Computed values

crystal  space group  theory  volume [Å³ per atom]
bismuth antimonide  #160  PBEsol+D3(BJ)  30